Calculated properties

Q: What does DFT-r2SCAN give for an arsenic-on-nitrogen substitution in epsilon-tricobalt nitride (25% As substitution)?
A: The average DOS within approximately ±0.4 eV of the Fermi level is 0.911 states/eV per atom, the electron spin polarization in an energy window around E_F is -54.14 %, the M_tot per cell is 19.25 Bohr magnetons and the largest on-site spin moment is 1.874 Bohr magnetons.